At the r²SCAN level, a neutral H interstitial in TiTa3O6 in R-3 (40-atom cell) shows a total magnetic moment per cell of 1 μB and a largest on-site spin moment of 0.191 μB.
At the r²SCAN level, the (11-20) facet of NiAgCu$_{4}$Al$_{2}$ intermetallic in R3m (6.2 Å thick layer) shows a N(E) within ~0.2 eV of E$_{F}$ of 0.394 states/eV per atom.
According to GGA-PBEsol, SrZn$_{3}$ intermetallic in C2/m (remark: doubtful: it relaxed to a cell whose proportions differ from the given one's by over 8%) has a volume of 19.6 Å3/atom.
According to rSCAN, a neutral P interstitial (P$_{i}$) in Ga$_{8}$P$_{7}$As in Fmm2 (32-atom supercell, referenced to the pure elements) (remark: doubtful: it includes the strain energy of another functional's geometry) has a formation enthalpy of 4.13 eV.
At the HSE level, the (11-20) surface of SrRuAlO6 in P312 (10.0 Å film) shows a net spin moment of 0.11 μB/atom.
According to r²SCAN, Te substituting for As in TaNb5AsP5 in P1 (1 in 4) has a substitutional energy of 1.45 eV.
According to r²SCAN, GaBP2 in P3m1 has a lattice constant a of 3.508 Å and a length of lattice vector c of 11.84 Å.
At the PET-OMat-S (machine-learned potential) level, the (100) facet of vanadium aluminum oxide VAlO$_{3}$ in P2$_{1}$/m (9.8 Å thick layer) (remark: not the ground state) shows a surface energy per unit area of 1.41 J/m².